Simulation summary

Formula  System  Method  Shortest C(molecule)–O(sheet) distance [Å]  l_max of the C-H bonds in the molecule [Å]  Displacement of the most displaced sheet atom [Å]  M_tot (spin) [Bohr magnetons]
one CH4 molecule on free-standing graphene with a 16-atom hole (four rings, fused as in pyrene) whose 10 rim atoms are replaced by O  in its physisorption well  r2SCAN+rVV10  3.47  1.090  0.02  0.00